When Zr2Au4Zn3 in C2/m is calculated with r2SCAN, the states at the Fermi level per eV per atom of its element (Zr 4d) is 1.03, the states at the Fermi level per eV per atom of its element (Au 5d) is 0.086 and the states at the Fermi level per eV per atom of its element (Zn 3d) is 0.007.
We ran r2SCAN on La3Pd2Au9 in #71 and found that its states at the Fermi level per eV per atom of its element (La 5d) is 0.56, its states at the Fermi level per eV per atom of its element (La 4f) is 0.079, its states at the Fermi level per eV per atom of its element (Pd 4d) is 0.17 and its states at the Fermi level per eV per atom of its element (Au 5d) is 0.060.
When Zr2Ni2P3 in C2/m is calculated with r2SCAN, the states at the Fermi level per eV per atom of its element (Zr 4d) is 0.45, the states at the Fermi level per eV per atom of its element (Ni 3d) is 0.44 and the states at the Fermi level per eV per atom of its element (P 3p) is 0.20.
We ran r2SCAN on NbCr2Pt8 in #71 and found that its states at the Fermi level per eV per atom of its element (Nb 4d) is 0.31, its states at the Fermi level per eV per atom of its element (Cr 3d) is 0.51 and its states at the Fermi level per eV per atom of its element (Pt 5d) is 0.35.
We ran r2SCAN on La2Pd5Si2 in #123 and found that its states at the Fermi level per eV per atom of its element (La 5d) is 0.55, its states at the Fermi level per eV per atom of its element (La 4f) is 0.053, its states at the Fermi level per eV per atom of its element (Pd 4d) is 0.22 and its states at the Fermi level per eV per atom of its element (Si 3p) is 0.51.
When Pd8Al2Ge in #12 is calculated with r2SCAN, the states at the Fermi level per eV per atom of its element (Pd 4d) is 0.27, the states at the Fermi level per eV per atom of its element (Al 3p) is 0.38, the states at the Fermi level per eV per atom of its element (Ge 4s) is 0.073 and the states at the Fermi level per eV per atom of its element (Ge 4p) is 0.53.
We ran r2SCAN on Ti4AlC2Sb in #187 and found that its states at the Fermi level per eV per atom of its element (Ti 3d) is 0.54, its states at the Fermi level per eV per atom of its element (Al 3p) is 0.11, its states at the Fermi level per eV per atom of its element (C 2p) is 0.040, its states at the Fermi level per eV per atom of its element (Sb 5s) is 0.016 and its states at the Fermi level per eV per atom of its element (Sb 5p) is 0.34.
We ran r2SCAN on ZrTa5C5 in #12 and found that its states at the Fermi level per eV per atom of its element (Zr 4d) is 0.21, its states at the Fermi level per eV per atom of its element (Ta 5d) is 0.45 and its states at the Fermi level per eV per atom of its element (C 2p) is 0.11.
When La5BiSb4 in #166 is calculated with r2SCAN+rVV10, the states at the Fermi level per eV per atom of its element (La 5d) is 0.065, the states at the Fermi level per eV per atom of its element (La 4f) is 0.018, the states at the Fermi level per eV per atom of its element (Bi 6s) is 0.00, the states at the Fermi level per eV per atom of its element (Bi 6p) is 0.086, the states at the Fermi level per eV per atom of its element (Sb 5s) is 0.00 and the states at the Fermi level per eV per atom of its element (Sb 5p) is 0.059.
When Zr8C2N in #12 is calculated with r2SCAN, the states at the Fermi level per eV per atom of its element (Zr 4d) is 0.69, the states at the Fermi level per eV per atom of its element (C 2p) is 0.12 and the states at the Fermi level per eV per atom of its element (N 2p) is 0.057.
We ran r2SCAN+U+rVV10 on Na2AgMnBr6 in P1 and found that its states at the Fermi level per eV per atom of its element (Ag 4d) is 0.33, its states at the Fermi level per eV per atom of its element (Mn 3d) is 0.16 and its states at the Fermi level per eV per atom of its element (Br 4p) is 0.19.
When BaCa2LaAu in #123 is calculated with r2SCAN, the states at the Fermi level per eV per atom of its element (Ba 5d) is 1.35, the states at the Fermi level per eV per atom of its element (Ca 3d) is 0.58, the states at the Fermi level per eV per atom of its element (La 5d) is 1.42, the states at the Fermi level per eV per atom of its element (La 4f) is 0.17 and the states at the Fermi level per eV per atom of its element (Au 5d) is 0.057.
When Eu2Tl3In in P3m1 is calculated with r2SCAN, the states at the Fermi level per eV per atom of its element (Eu 5d) is 0.20, the states at the Fermi level per eV per atom of its element (Eu 4f) is 0.10, the states at the Fermi level per eV per atom of its element (Tl 6s) is 0.032, the states at the Fermi level per eV per atom of its element (Tl 6p) is 0.10, the states at the Fermi level per eV per atom of its element (In 5s) is 0.028 and the states at the Fermi level per eV per atom of its element (In 5p) is 0.11.
When Bi3SeS3 in #11 is calculated with r2SCAN+rVV10, the states at the Fermi level per eV per atom of its element (Bi 6s) is 0.007, the states at the Fermi level per eV per atom of its element (Bi 6p) is 0.43, the states at the Fermi level per eV per atom of its element (Se 4p) is 0.098 and the states at the Fermi level per eV per atom of its element (S 3p) is 0.075.
We ran r2SCAN on W4Al17 in #15 and found that its states at the Fermi level per eV per atom of its element (W 5d) is 0.63 and its states at the Fermi level per eV per atom of its element (Al 3p) is 0.10.
When MgHf2Co3 in #123 is calculated with r2SCAN, the states at the Fermi level per eV per atom of its element (Hf 5d) is 0.54 and the states at the Fermi level per eV per atom of its element (Co 3d) is 0.36.
When SrCuAuGe2 in I-4m2 is calculated with r2SCAN, the states at the Fermi level per eV per atom of its element (Sr 4d) is 0.27, the states at the Fermi level per eV per atom of its element (Cu 3d) is 0.13, the states at the Fermi level per eV per atom of its element (Au 5d) is 0.11, the states at the Fermi level per eV per atom of its element (Ge 4s) is 0.041 and the states at the Fermi level per eV per atom of its element (Ge 4p) is 0.37.
When Mn6Ga5 in #12 is calculated with r2SCAN, the states at the Fermi level per eV per atom of its element (Mn 3d) is 0.67, the states at the Fermi level per eV per atom of its element (Ga 4s) is 0.040 and the states at the Fermi level per eV per atom of its element (Ga 4p) is 0.25.
We ran r2SCAN on AuSn2 in #58 and found that its states at the Fermi level per eV per atom of its element (Au 5d) is 0.044, its states at the Fermi level per eV per atom of its element (Sn 5s) is 0.044 and its states at the Fermi level per eV per atom of its element (Sn 5p) is 0.37.
We ran r2SCAN on VRhPt2 in #38 and found that its states at the Fermi level per eV per atom of its element (V 3d) is 1.01, its states at the Fermi level per eV per atom of its element (Rh 4d) is 0.87 and its states at the Fermi level per eV per atom of its element (Pt 5d) is 0.54.
We ran r2SCAN on Cu3Ag in #15 and found that its states at the Fermi level per eV per atom of its element (Cu 3d) is 0.088 and its states at the Fermi level per eV per atom of its element (Ag 4d) is 0.048.
We ran r2SCAN on Sc2Pd in #227 and found that its states at the Fermi level per eV per atom of its element (Sc 3d) is 0.78 and its states at the Fermi level per eV per atom of its element (Pd 4d) is 0.10.
We ran r2SCAN+rVV10 on Ba2Pd3As2 in #14 and found that its states at the Fermi level per eV per atom of its element (Ba 5d) is 0.11, its states at the Fermi level per eV per atom of its element (Pd 4d) is 0.11, its states at the Fermi level per eV per atom of its element (As 4s) is 0.014 and its states at the Fermi level per eV per atom of its element (As 4p) is 0.17.
We ran r2SCAN on Hf8Bi in I4/mmm and found that its states at the Fermi level per eV per atom of its element (Hf 5d) is 0.75, its states at the Fermi level per eV per atom of its element (Bi 6s) is 0.038 and its states at the Fermi level per eV per atom of its element (Bi 6p) is 0.26.